First-principles data

We ran rev-vdW-DF2 on H* on Rh(111) with 6.0 pre-adsorbed I* per nm² (in-plane cell area 1.01 nm²) and found that its shortest adsorbate-to-substrate H–Rh bond distance is 1.81 Å.
We ran rev-vdW-DF2 on Al(CH3CH(CH2)CH3)3Cl adsorbed on Al/Rh-terminated RhAl(110) and found that its shortest adsorbate-to-substrate H–Rh bond distance is 1.90 Å, its shortest adsorbate-to-substrate Cl–Al bond distance is 2.45 Å, its longest aluminum-carbon bond length in the adsorbate is 2.02 Å, its longest carbon-hydrogen bond length in the adsorbate is 1.16 Å, its maximum C-C bond length within the adsorbate is 1.54 Å and its Al–Cl bond length in the adsorbate is 2.38 Å.